{"formula": "α-cristobalite SiO2(101) with a single-silanol density of 4.9 nm⁻²", "case": "band of the bend of OH bonded to Mg and Si (the higher in wavenumber of 2 such; one mode per cell) at the reacting site after the step Mg-O-H* + HfCl4 → Mg-O-HfCl3* + HCl (earlier: MgCp2 binds at O-H and loses Cp as CpH, then H2O replaces the grafted group's Cp with OH, releasing CpH), 1.6 nm² surface cell", "xc": "DFT (PBEsol)", "remark": "not checked against measurements; the product may have lower forms; rough, from few k-points", "absolute IR intensity A per cell (E ∥ surface, both directions summed) [km/mol]": 110}